Calculated properties

crystal & space group & case & method & remark & result \\
\hline
NbP & P6₃/mmc, #194 & at the lattice parameters of VP & PBE & - & electronic DOS in a window of about ±0.2 eV centered on the Fermi energy 0.350 states/eV per atom; Fermi-surface average of v_F 4.347 10⁵ m/s \\
Li₄HgGeO₄ & C2/m, #12 & pressurized to 12 GPa & PBE+D3(BJ) & doubtful & electronic DOS in a window of about ±0.2 eV centered on the Fermi energy 0.129 states/eV per atom \\
InGaNAs & P3m1 & +1% biaxial strain in the (11-20) plane & LDA+SOC & - & electronic DOS in a window of about ±0.2 eV centered on the Fermi energy 0.101 states/eV per atom \\
PtPd₂Ni₃Si₃ & Pm, #6 & +1% equibiaxial strain in (001) & PBE & - & electronic DOS in a window of about ±0.2 eV centered on the Fermi energy 0.248 states/eV per atom; ΔE vs. the undeformed cell 1.260 meV/atom; average of the two in-plane principal stresses (tension taken as positive) 1.634 GPa \\
Si4CGe3 & Amm2 & +1% uniaxial strain along [010], other dimensions held & PBEsol & - & electronic DOS in a window of about ±0.2 eV centered on the Fermi energy 0.127 states/eV per atom; ΔE vs. the undeformed cell 1.098 meV/atom; uniaxial stress (+ tensile, − compressive) 1.890 GPa \\
NiPtAsI & P3m1 & - & PBE & - & electronic DOS in a window of about ±0.2 eV centered on the Fermi energy 0.621 states/eV per atom; Fermi-surface average of v_F 3.387 10⁵ m/s \\
breithauptite (NiSb) & P63/mmc & - & TPSS & - & electronic DOS in a window of about ±0.2 eV centered on the Fermi energy 0.547 states/eV per atom; Fermi-surface average of v_F 6.448 10⁵ m/s \\
CoRuAl₂ & P4/mmm, #123 & - & PBE & - & electronic DOS in a window of about ±0.2 eV centered on the Fermi energy 0.595 states/eV per atom \\
CoNi₃Al₄ & R3̄m, #166 & - & PBE & - & electronic DOS in a window of about ±0.2 eV centered on the Fermi energy 0.491 states/eV per atom \\
Nb₃Mo₃Al₂ & R32, #155 & ε_biax = +2% in the (0001) plane, all other strains zero & PBE & - & electronic DOS in a window of about ±0.2 eV centered on the Fermi energy 0.963 states/eV per atom; ΔE vs. the undeformed cell 16.36 meV/atom; average of the two in-plane principal stresses (tension taken as positive) 7.519 GPa \\
Sn & P63/mmc & - & LAK & doubtful & electronic DOS in a window of about ±0.2 eV centered on the Fermi energy 0.025 states/eV per atom \\
Ta₃W₂C₅ & R3̄m, #166 & pressurized to 6 GPa & r2SCAN & doubtful & electronic DOS in a window of about ±0.2 eV centered on the Fermi energy 0.308 states/eV per atom \\
LaIrSi3 & I4mm & - & SCAN & - & electronic DOS in a window of about ±0.2 eV centered on the Fermi energy 0.299 states/eV per atom \\
BaCaVO₄ & I4mm, #107 & at the lattice parameters of SrCaVO₄ & PBE & - & electronic DOS in a window of about ±0.2 eV centered on the Fermi energy 0.312 states/eV per atom; spin polarisation of the electronic states near the Fermi level 81.48 %; largest on-site spin moment 0.722 μ_B \\
CsCl-type CuZr & - & - & PBEsol & - & electronic DOS in a window of about ±0.2 eV centered on the Fermi energy 1.360 states/eV per atom; Fermi-surface average of v_F 2.983 10⁵ m/s; total-energy difference E − E_Cm 31.83 meV/atom \\
AuPbO₂ & P6₃/mmc, #194 & -1.6% uniaxial deformation along [0001] & PBE & - & electronic DOS in a window of about ±0.2 eV centered on the Fermi energy 0.365 states/eV per atom; ΔE vs. the undeformed cell 1.687 meV/atom; uniaxial stress (+ tensile, − compressive) -1.804 GPa \\
LaO₂ & Fm3̄m, #225 & pressurized to 4 GPa & PBEsol & - & electronic DOS in a window of about ±0.2 eV centered on the Fermi energy 1.691 states/eV per atom; Fermi-surface average of v_F 1.842 10⁵ m/s \\
W₇Nb & P4̄m2, #115 & -0.8% uniaxial deformation along [100] & LDA & doubtful & electronic DOS in a window of about ±0.2 eV centered on the Fermi energy 0.450 states/eV per atom \\
TaMoS₃Se & P3m1, #156 & ε_biax = +2% in the (0001) plane, all other strains zero & PBE+D3(BJ) & - & electronic DOS in a window of about ±0.2 eV centered on the Fermi energy 0.422 states/eV per atom; ΔE vs. the undeformed cell 11.09 meV/atom; average of the two in-plane principal stresses (tension taken as positive) 4.778 GPa \\
Sb₃In₂ & P3̄m1, #164 & - & PBE & - & electronic DOS in a window of about ±0.2 eV centered on the Fermi energy 0.485 states/eV per atom \\
NbMo₅ & Cmmm, #65 & +2% equibiaxial strain in (001) & RPBE & - & electronic DOS in a window of about ±0.2 eV centered on the Fermi energy 0.549 states/eV per atom \\
WCrSi₄ & Cmmm, #65 & -1.6% equibiaxial strain in (001) & r2SCAN & - & electronic DOS in a window of about ±0.2 eV centered on the Fermi energy 0.074 states/eV per atom \\
PbZn₂SSe₂ & P3̄m1, #164 & - & r2SCAN+rVV10 & - & electronic DOS in a window of about ±0.2 eV centered on the Fermi energy 0.040 states/eV per atom \\
TiWN & Cm & - & rSCAN & - & electronic DOS in a window of about ±0.2 eV centered on the Fermi energy 0.344 states/eV per atom \\